First-principles data

With r²SCAN, averaged at 300 K, over all directions, we obtain for BaZnO2 (space group P3121) a mean hole mass of 4.12 mₑ.
Calculations on gamma-Li2BeSiO4 with r²SCAN+rVV10, averaged at 300 K yield a mean hole mass of 2.66 mₑ.
With r²SCAN+U, without spin-orbit coupling, averaged at 300 K, over all directions, we obtain for NiSiO3 (space group C2/c) a mean hole mass of 3.22 mₑ.
Calculations on YCu3Cr4O12 (space group Im-3) with r²SCAN+rVV10, without spin-orbit coupling, averaged at 300 K, over all directions yield a mean hole mass of 2.52 mₑ.
Calculations on Be2GeSiN4 (space group I-4) with r²SCAN+rVV10, averaged at 300 K yield a mean hole mass of 0.92 mₑ.
Calculations on BeGeAs2 (space group I-42d) with r²SCAN+rVV10, without spin-orbit coupling, averaged at 300 K, over all directions yield a mean hole mass of 0.32 mₑ.
With r²SCAN+rVV10, averaged at 300 K, we obtain for orthorhombic LaScO3 (space group Pnma) a mean hole mass of 2.38 mₑ.
Calculations on ilmenite-type ZnMnO3 with r²SCAN+rVV10, without spin-orbit coupling, averaged at 300 K, over all directions yield a mean hole mass of 2.50 mₑ.
With r²SCAN+rVV10, averaged at 300 K, we obtain for ordered In1.5Al0.5O3 (space group R-3) a mean hole mass of 3.83 mₑ.
In experiments on GaN (P63mc), the hole mass is 0.8 m_e (wurtzite). Calculations on alpha-GaN with r²SCAN+rVV10, without spin-orbit coupling, averaged at 300 K, over all directions yield a mean hole mass of 1.50 mₑ.
With r²SCAN, without spin-orbit coupling, averaged at 300 K, over all directions, we obtain for alpha′-Ga2S3 (space group Cc) a mean hole mass of 1.47 mₑ.
Calculations on ordered Mg0.5Zn0.5S (space group P-4m2) with a calculation of effective masses (r²SCAN on HSE06's structure, without spin-orbit coupling) yield a mean hole mass of 1.14 mₑ, a hole mass in the lightest direction of 1.09 mₑ, a hole mass in the heaviest direction of 1.27 mₑ, a density-of-states mass of the holes of 3.44 mₑ, a holes' distance to the next band at their edge of 0.00 eV and a holes' least distance to the next band, among the states near their edge of 0.00 eV.
With r²SCAN, averaged at 300 K, over all directions, we obtain for CaCu2S2 (space group P-3m1) a mean hole mass of 0.83 mₑ.
Calculations on wurtzite-stannite Cu2CdSiSe4 with r²SCAN+rVV10, averaged at 300 K yield a mean hole mass of 0.80 mₑ.
With r²SCAN+U+rVV10, without spin-orbit coupling, averaged at 300 K, over all directions, we obtain for Sr2NiUO6 (space group P21/c) a mean hole mass of 1.55 mₑ.
Calculations on hexagonal perovskite BaNiO3 with r²SCAN+U+rVV10, without spin-orbit coupling, averaged at 300 K, over all directions yield a mean hole mass of 3.18 mₑ.
Calculations on CuCd2GaTe4 (space group I-42m) with r²SCAN+rVV10, without spin-orbit coupling, averaged at 300 K, over all directions yield a mean hole mass of 0.62 mₑ.
With r²SCAN+rVV10, averaged at 300 K, we obtain for Ca2(O2)F2 (space group C2/m) a mean hole mass of 8.70 mₑ.
Calculations on Be8Cd8Si16BiAs31 (space group P1) with r²SCAN, without spin-orbit coupling, averaged at 300 K, over all directions yield a mean hole mass of 0.47 mₑ.
Calculations on BiIn8Ga16Al7O48 (space group C2) with r²SCAN, without spin-orbit coupling, averaged at 300 K, over all directions yield a mean hole mass of 7.88 mₑ.
With r²SCAN+rVV10, averaged at 300 K, we obtain for ScGaO3 (space group C2/m) a mean hole mass of 3.00 mₑ.
With r²SCAN, averaged at 300 K, over all directions, we obtain for cubic perovskite PbTiO3 a mean hole mass of 0.49 mₑ.
Calculations on Bi2Mg4O9 (space group P-3c1) with a calculation of effective masses (r²SCAN on HSE06's structure, without spin-orbit coupling) yield a mean hole mass of 4.38 mₑ, a hole mass in the lightest direction of 2.52 mₑ, a hole mass in the heaviest direction of 6.94 mₑ, a density-of-states mass of the holes of 9.64 mₑ, a holes' distance to the next band at their edge of 0.21 eV and a holes' least distance to the next band, among the states near their edge of 0.00 eV.
Calculations on NaNbO2 (space group P63/mmc) with r²SCAN, averaged at 300 K, over all directions yield a mean hole mass of 0.73 mₑ.